Computed values

## Cl_Ni substitutional defect at the (111) twin boundary in MnP-type NiSi, replacing Ni at the most compressed boundary site, coverage of one solute atom per 1.14 nm²
r2SCAN meta-GGA results
remark: not checked against measurements
bulk-to-segregation-site energy difference for the solute, substitutional in bulk NiSi as reference (negative = exothermic segregation): -0.46 eV